Within r²SCAN+rVV10, CsKSn2I6 (R3) is found to have a heat of formation of -1.00 eV/atom.